DFT results

Formula	Symmetry	System	Method	Remark	Resistivity ρ at 300 K [μΩ cm]	experiment
CaLuZn	I4mm	on the lattice of CaLaZn	r2SCAN meta-GGA	-	32.2	-
LaZrAs	P4/nmm, #129	-	GGA-PBEsol	-	45.4	-
SrPdCd4	P-6m2, #187	lattice fixed to that of SrPdAg4	GGA-PBEsol	-	14.3	-
HfPd2Al	P63/mmc, #194	-	GGA-PBEsol	-	21.2	-
BaLaAu2Zn2	P-3m1, #164	-	r2SCAN meta-GGA	-	27.9	-
Ba (barium)	Im-3m, #229	-3% biaxial strain parallel to (001)	r2SCAN meta-GGA	-	26.1	unstrained Ba (bcc, Im-3m): resistivity 36 μΩ cm (273 K)
Li5In4	P-3m1, #164	-	GGA-PBEsol	-	13.2	-
Al5Ge	Cmmm, #65	-	GGA-PBEsol	-	6.4	-
Hf3ZrNb2N6	P-6m2, #187	-	GGA-PBEsol	-	37.9	-
Ba3Zn2	P-3m1, #164	-	r2SCAN meta-GGA	-	135.1	-
Sc2HfGa5	I4mm, #107	-	r2SCAN meta-GGA	-	43.5	-
SrAg5Cd	I-4m2, #119	lattice fixed to that of SrAg5In	GGA-PBEsol	-	10.8	-
ZnPdCuSn	I-4m2, #119	-	GGA-PBEsol	-	11.5	-
TiNiSi	P4/nmm, #129	-	GGA-PBEsol	-	33.1	-
MgScAu2	Fm-3m, #225	-	GGA-PBEsol	-	12.5	-
Ni2CuAl	I-4m2, #119	-	GGA-PBEsol	-	7.0	-
WMoRu5Ag	Amm2, #38	-	r2SCAN meta-GGA	-	31.0	-
CaYS2	P63/mmc, #194	-	r2SCAN meta-GGA	-	28.7	-
AuCu3	Pmmm	-	GGA-PBEsol	-	2.8	AuCu3 (Pm-3m): resistivity 4 μΩ cm (atomically ordered)
BaAl3Si	I4mm, #107	-	GGA-PBEsol	-	25.6	-
Hf3Ru2Cu	P4/mmm, #123	-	GGA-PBEsol	doubtful	23.6	-
Nb5MoCN5	P3m1, #156	-	r2SCAN meta-GGA	doubtful	36.6	-
MgNi2In	P4/mmm, #123	-	GGA-PBEsol	-	7.5	-
Cu2SbTe	P-6m2, #187	-	r2SCAN meta-GGA	-	15.1	-